First-principles data

1. ReNbSe4 (space group Pm, No. 6): PBEsol+SOC hole effective mass (harmonic mean over directions) 1.048 m_0
2. C12H12S4 (space group P21/c, No. 14), at 2 GPa: TASK hole effective mass (harmonic mean over directions) 0.721 m_0
3. CuAg3S2 (space group I41/a, No. 88), +1.6% biaxial strain in the (001) plane, other dimensions held: mTASK (remark: doubtful) hole effective mass (harmonic mean over directions) 0.860 m_0
4. C2H6Zn (space group P21/c, No. 14), at 3 GPa: PBEsol+D3(BJ) hole effective mass (harmonic mean over directions) 1.470 m_0
5. ordered LiTaSe0.5Te1.5 (space group P3m1, No. 156): DFT (LDA) hole effective mass (harmonic mean over directions) 0.760 m_0
6. CAtN (space group R3m, No. 160), on the lattice of CIN: r2SCAN+D3(BJ)+SOC hole effective mass (harmonic mean over directions) 0.683 m_0
7. PdRb2BrCl2I (space group Amm2, No. 38): hybrid DFT (HSE06) (remark: doubtful) hole effective mass (harmonic mean over directions) 1.809 m_0
8. Ge2PN3 (space group P21): DFT (r2SCAN) hole effective mass (harmonic mean over directions) 0.565 m_0, 50th-percentile optical transition energy 4.921 eV
9. CuKRbAs (space group P21/m, No. 11): SOGGA (remark: doubtful) hole effective mass (harmonic mean over directions) 2.380 m_0
10. Cu2MnHfS4 (space group I-42m), +2% biaxial strain in the (010) plane, other dimensions held: DFT (r2SCAN) hole effective mass (harmonic mean over directions) 1.466 m_0, maximum atom-resolved spin moment 4.339 Bohr magnetons, strain energy per atom 8.069 meV atom⁻¹, mean biaxial stress (tension positive) 3.079 GPa
11. C16H4Cl4P4 (space group P-1, No. 2): rVV10 hole effective mass (harmonic mean over directions) 1.906 m_0
12. GaScYN3 (space group Imm2, No. 44): r2SCAN+rVV10 hole effective mass (harmonic mean over directions) 0.477 m_0